Measurements on NbCl4 (C2/m) find a density of 3.2 g/cm³ (monoclinic, 298 K). r2SCAN+rVV10 gives NbCl4 (C2/m) a density of 3.21 g/cm³, an energy above competing phases of -16 meV/atom and a cohesive energy of 3.99 eV/atom. r2SCAN+rVV10 gives Li3 Pd4 (I4/mmm) a density of 8.18 g/cm³, an energy above competing phases of 48 meV/atom, a cohesive energy of 3.54 eV/atom and a states at Fermi level of 0.37 per eV per atom.